Calculated properties

r2SCAN+rVV10 run on amorphous ZnSnO3, reaction Zn-O + H2 → Zn-H + H-O of one molecule with one Zn-O bond, at one 1.88 Å bond picked for a low product, with the attacked Zn bonded to 4 O, and the leaving O to 3 Zn at angles of 97° and 101° to the bond (remark: a learned potential made the glass; other bonds change too; reducing the cations instead may be far more favourable; the molecule falls apart with no barrier) finished: zero-point energy correction to the reaction energy (relative to the free gas and the empty glass) = 0.23 eV
r2SCAN+rVV10 run on amorphous Si2N2O surface with 1.7 NH2/nm², 3.4 OH/nm² and 3.4 NH/nm², etch step (*N)(*O)2SiF + HCl(g) → (*N)(*O)SiClF + *OH (HCl breaking the Si-O back bond), bond cleavage at the Si initially bound to F (1.59 Å), O (1.62 Å), O (1.62 Å) and N (1.70 Å), the broken bond being 1.62 Å long, 1.18 nm² cell (remark: its edge-sharing tetrahedra may be unusually reactive; one patch of a glass that a learned potential made; one site of one small amorphous model; the surface is metastable, as it has a lower form) finished: ZPE correction to the reaction energy (separated reactants → product) = 0.12 eV
r2SCAN+rVV10 run on RuAl(110) with 1.0 Br per nm² on its terrace, etch step *AlBr2 + *Br → AlBr3(g) (the Al is an adatom, and takes Br from the terrace), 1.00 nm² cell (remark: r2SCAN+rVV10's magnetism here may be an artefact; the initial surface has a lower form) finished: ZPVE correction to the reaction energy to the isolated products = -0.01 eV
r2SCAN+rVV10 run on Ga2O3 (amorphous), reaction Ga-O + HCl → Ga-Cl + H-O of one molecule with one Ga-O bond, one scissile bond of 2.03 Å picked for a low-energy TS, attacked Ga centre bearing 5 O, departing O bearing 4 Ga at 92°, 94° and 138° to the scissile bond (remark: a learned potential made the glass; other bonds change too; the molecule splits at another bond first) finished: zero-point energy correction to the reaction energy (relative to the free gas and the empty glass) = 0.19 eV
r2SCAN+rVV10 run on otherwise H-passivated Si(111) surface, reaction F* + H* → HF(g) (recombinative desorption) at two neighbouring top atoms (Si-F and Si-H), in-plane supercell area 1.15 nm² finished: zero-point correction to ΔE_rxn, to the separated products = -0.04 eV
r2SCAN+rVV10 run on O-covered Ir(111) (8.8 O atoms per nm² on the terrace), etch step *IrO2 + *O → IrO3(g) (the Ir is an adatom, and takes O from the terrace), 1.02 nm² slab cell (remark: its electronic state is in doubt; the open-shell product is less sure) finished: ZPVE correction to the reaction energy to the isolated products = -0.07 eV